Computed values

| formula | symmetry | theory | remark | energy of mixing from Pd4Ni and Ag4Ni in the R-3m structure [meV/atom] |
|---|---|---|---|---|
| Ni$_{2}$Pd$_{5}$Ag$_{3}$ | Pm | HSE06 hybrid DFT | doubtful | 2.267 |